First-principles data

Formula & Symmetry & Case & Functional & Result \\
\hline
Ba(PF6)2 & P-4m2 & - & diffusion Monte Carlo on cohesion (with LDA's fixed nodes, against r2SCAN+rVV10) & DMC correction to the cohesive energy -0.08 eV/atom \\
Mg2Rh5BeB2 & P4/mbm & - & r²SCAN & ρ 8.23 g/cm³; formation energy with respect to competing phases -47 meV per atom; energy of cohesion 5.32 eV/atom; total density of states (TDOS) at E_F 0.28 per eV per atom \\
chalcopyrite BeSnAs2 & - & - & r²SCAN & ρ 5.17 g/cm³; formation energy with respect to competing phases -73 meV per atom; energy of cohesion 3.43 eV/atom \\
Ti2NiB2 & P4/mbm & - & r²SCAN & net magnetization 0.00 μB per atom \\
D019 WCo3 & - & - & r²SCAN & ρ 13.02 g/cm³; formation energy with respect to competing phases 88 meV per atom; energy of cohesion 5.45 eV/atom; total density of states (TDOS) at E_F 0.67 per eV per atom \\
RbInTe2 & I4/mcm, tetragonal & - & AFQMC on cohesion (against r2SCAN+rVV10) & auxiliary-field quantum Monte Carlo correction to the cohesive energy -0.12 eV/atom \\
CeZrF7(001) & P2_1, monoclinic & - & r2SCAN+rVV10 & specific surface energy 0.35 J/m² \\
chalcopyrite CuAlTe2 & - & - & r2SCAN+rVV10 & net magnetization 0.00 μB per atom \\
NaYMnWO6 & P2_1, monoclinic & - & r²SCAN & E_form -2.70 eV/atom \\
C4S2F12 & P21/c & (10-3) surface & r2SCAN+D4 & specific surface energy 0.11 J/m² \\
orthorhombic CaVO3 & Pnma, orthorhombic & - & UppASD on a fit to orders in HSE06 & Néel temperature used in the spin-dynamics simulation 186 K \\
Ag2Au2In(112) & C2/m, monoclinic & - & r²SCAN & workfunction 4.61 eV \\
SrAlSiN3 & P2_1, monoclinic & - & HSE & E_form -1.33 eV/atom \\
Bi2CdO5 & Pbca & - & HSE & computed direct gap E_g^dir 1.47 eV \\
SiSe & Pnma, orthorhombic & - & AFQMC on cohesion (against r2SCAN+rVV10) & auxiliary-field quantum Monte Carlo correction to the cohesive energy -0.04 eV/atom \\
TaVO4 & I4_1md, tetragonal & - & HSE & mean atomic volume 11.0 A^3/atom \\
Fe2Cd & Fd-3m, cubic & - & r²SCAN & B_0 114 GPa \\
Cr2Th3N6 & I4/mmm, tetragonal & - & r2SCAN+DMFT at 600 K, paramagnetic & instantaneous local moment from dynamical mean-field theory 2.413 μ_B; DMFT local moment m_loc on long timescales 1.72 μ_B; E_g (DMFT, paramagnetic) 0.0 eV \\
Y3HfN4 & Cmmm & - & r²SCAN & E_form -1.97 eV/atom \\
LaPtCuGe2(103) & P4/nmm, tetragonal & - & r²SCAN & specific surface energy 1.16 J/m² \\
Mg2Ni7 & C2/m, monoclinic & - & r²SCAN & E_form -0.06 eV/atom \\
LiAu7Al2(114) & I4/mmm, tetragonal & - & r²SCAN & specific surface energy 0.92 J/m² \\
PbY2F8 & C2/m, monoclinic & - & G0W0 with spin-orbit coupling & computed electronic band gap 8.43 eV \\
FeTa2S6 & P-31m & - & r2SCAN+U & mean atomic volume 19.9 A^3/atom \\